Computed values

GaInSSe (space group P-6m2, No. 187), neutral vacant S site (Va_S), 32-atom cell
functional: r2SCAN0
theoretical widest band gap in the vicinity of the Fermi level: 1.766 eV
theoretical electronic gap between occupied and empty levels: 1.766 eV

Al2GaO6Sc (space group Cm, No. 8)
functional: GGA-PBE
remark: doubtful: the cell and its end members may not have kept one structure
ΔE_mix vs. C2/m AlGaO3 and C2/m AlScO3: 42.92 meV/atom

indium antimonide, (110) thin film, about 12 Å thick
functional: r²SCAN
VBM depth below vacuum: 4.73 eV

PtPdCo2Si2Ge2 (space group Pm)
functional: GGA-PBE
density of states within about 0.4 eV of the Fermi energy: 0.333 states/eV per atom
ΔE_mix vs. Pm PtPdCo2Si4 and Pm PtPdCo2Ge4: 24.86 meV/atom

t-zirconium dioxide(100) surface, 5.4 Å film
functional: r²SCAN
remark: doubtful: it includes the strain energy of another functional's geometry
surface energy γ: 1.88 J/m2
measured: ZrO2 (tetragonal, P42/nmc): mean surface energy 0.9 J/m² (powder, nanostructure, surface enthalpy, nanocrystalline, area from XRD crystallite size, oxide melt solution calorimetry)

BaO6ScSrTa (space group F-43m, No. 216), Hf atom occupying a Sc lattice site (Hf_Sc), 1 in 4
functional: GGA-PBE
theoretical widest band gap in the vicinity of the Fermi level: 3.149 eV
theoretical electronic gap between occupied and empty levels: 0.000 eV

S3SeTiZr (space group P3m1, No. 156), As atom occupying a S lattice site (As_S) (site 2 of 3), 1 in 12
functional: DFT-LDA
substitution energy E_sub: 2.41 eV

Mo3RuSi8 (space group Cmmm, No. 65), neutral vacant Si site (Va_Si) (next to 3 Mo, 1 Ru and 4 Si), 24-atom cell, from the pure elements
functional: GGA-PBEsol
E_f: 1.79 eV

S4TiZr (space group P2_12_12, No. 18)
functional: GFN1-xTB (tight binding)
bulk modulus B: 76 GPa

HgSe2Te2Zn3 (space group Pmm2, No. 25), neutral vacant Zn site (Va_Zn) (site 3 of 3), 32-atom cell
functional: SCAN
remark: doubtful
total magnetic moment per cell: 0.300 μ_B
largest local magnetic moment (spin contribution): 0.155 μ_B

Ba2OS(11-20) surface (space group R-3m, No. 166), 6.2 Å film
functional: GGA-PBEsol
conduction band minimum below the vacuum level: 2.00 eV

IrRh5, (100) thin film, about 13 Å thick ({111} on the underlying cubic axes), with Cu for the outermost Rh
functional: GGA-PBE
electron work function: 4.80 eV

cesium aluminate (space group Fd-3m, No. 227)
functional: DFT-LDA
theoretical widest band gap in the vicinity of the Fermi level: 4.570 eV
theoretical electronic gap between occupied and empty levels: 4.570 eV

C5MoZr4 (space group R-3m, No. 166), neutral Mo-on-Zr antisite defect (Mo_Zr) (site 1 of 2), 30-atom cell
functional: GGA-PBE
average displacement of first-nearest-neighbor atoms away from the defect site: -0.077 Å
largest host-atom relaxation distance: 0.187 Å

TiMoN2 (space group P-6m2), (11-20) surface, 3.5 Å film
functional: r²SCAN
density of states within about 0.2 eV of the Fermi energy: 0.501 states/eV per atom

matlockite-type BaClF(100) surface (space group P4/nmm, No. 129), 6.5 Å film
functional: GGA-PBE
remark: doubtful: it includes the strain energy of another functional's geometry
surface energy γ: 0.47 J/m2

RuNiGeSi (space group P21), (100) surface, 9.4 Å film
functional: GGA-PBE
surface energy γ: 1.48 J/m2

Pb2Se3Sn4Te3(110) surface (space group P2/m, No. 10), 7.6 Å film
functional: GGA-PBEsol
conduction band minimum below the vacuum level: 4.36 eV

Cu4SeTe3 (space group P-6m2, No. 187), P atom occupying a Te lattice site (P_Te) (site 1 of 2), 1 in 12
functional: GGA-PBEsol
lattice parameter along the a axis: 4.067 Å
lattice parameter c: 10.36 Å
mean distance between the dopant and its 6 nearest neighbours: 2.464 Å
relative change in volume per atom: -2.152 %

Cd3Se2Te(11-20) surface (space group P3m1, No. 156), 8.8 Å film
functional: GGA-PBEsol
conduction band minimum below the vacuum level: 4.23 eV

MoSeTe (space group P6_3mc, No. 186), ultrathin sheet, 2 layers
functional: PBE+D3(BJ)
average distance from each atom to its closest neighbor: 2.595 Å
distance between the outermost atomic planes: 10.10 Å
average interlayer spacing: 6.603 Å

antimony triselenide (space group Pnma, No. 62), ultrathin sheet, 2 layers
functional: PBE+D3
conduction band minimum below the vacuum level: 4.39 eV
measured: Sb2Se3 (Pnma): electron affinity 4.15 eV

ZrV2O6H2, neutral H vacancy in a sheet, 33-atom cell
functional: HSE
remark: doubtful
conduction band minimum below the vacuum level: 4.15 eV

1T-platinum diselenide (space group P-3m1, No. 164), ultrathin sheet, 3 layers
functional: PBE+D3(BJ)
cleaving energy: 0.74 J/m2

CGe3Sn4 (space group P-43m, No. 215)
functional: GGA-PBE
atomic volume: 26.0 Å³/atom

B3Ir2(100) surface (space group C2/m, No. 12), 5.2 Å film
functional: GGA-PBE
electron work function: 5.56 eV

bismuth tellurochloride (space group P6_3mc, No. 186), ultrathin sheet, 2 layers
functional: PBE+D3
remark: doubtful
conduction band minimum below the vacuum level: 4.10 eV

GeNiPd (space group P4/nmm, No. 129)
functional: r2SCAN+rVV10
density of states within about 0.4 eV of the Fermi energy: 0.195 states/eV per atom

CuPt-ordered InAlP2 (space group R3m), neutral P-on-In antisite, 28-atom cell, from the pure elements
functional: MACE-MPA-0 (machine-learned potential)
E_f: 1.64 eV

As7Ga3In4 (space group P1, No. 1), neutral Ga-on-As antisite defect (Ga_As) (next to 1 Ga and 3 In), 28-atom cell
functional: HSE
total magnetic moment per cell: 0.000 μ_B
largest local magnetic moment (spin contribution): 0.000 μ_B

HgI4Mg (space group P2_1/m, No. 11), ultrathin sheet, 1 layer
functional: PBE+D3(BJ)
average distance from each atom to its closest neighbor: 2.775 Å
distance between the outermost atomic planes: 3.654 Å
lattice parameter along the a axis: 4.319 Å
lattice constant b: 8.594 Å

Al2GaP3(100) surface (space group I-4m2, No. 119), 5.8 Å film
functional: PBE+D3
VBM depth below vacuum: 5.38 eV